Computed values

DFT-r2SCAN predicts that substitutional S on Al sites at the NiAl(110)/TaN(0001) interface (WC-type TaN, Ta-terminated) (solute at an Al site, 0.8 Å from the interface plane, 1.51 nm² of interface per solute atom, matching 13:20 surface unit cells, rotated 16.1°, TaN at 1.5% and -0.6% strain) (remark: not checked against measurements; an idealized interface, with no sites tried inside the TaN) has a segregation energy relative to a substitutional site in bulk NiAl (negative = favorable segregation) of -1.80 eV.

DFT-r2SCAN predicts that manganese atom replacing aluminum at the Σ3 [1-10](112) symmetric tilt grain boundary in NiAl of CsCl type (Al substitutional site, 1.3 Å off the boundary plane, 1 solute/0.80 nm²) (remark: not checked against measurements) has a segregation energy relative to a substitutional site in bulk NiAl (negative = favorable segregation) of -0.15 eV.

RPBE gives Si on the Al site at the coincidence interface between NiAl(110) and O-terminated α-quartz SiO2(0001) (one solute per 1.74 nm² of interface, lattice-matched at 15:8 surface cells with a 30° twist, mismatch strain of 2.9% and 0.8% taken up by SiO2) (remark: not checked against measurements; an idealized interface, with no sites tried inside the SiO2; the partner has distorted) an E_seg at the most stable segregation site, relative to a substitutional site in bulk NiAl (negative if bound) of -0.50 eV.

DFT-PBEsol predicts that Ni substituting for Al at the coincidence interface of NiAl(110) with bcc Ta(110) (0.70 nm² per antisite atom, 2:3 coincidence of surface unit cells, 0° in-plane rotation, strain in Ta of 0.1% and 0.1%) (remark: not checked against measurements; an idealized interface, with no sites tried inside the Ta) has an E_seg at the most stable segregation site, relative to a substitutional site in bulk NiAl (negative if bound) of -0.32 eV.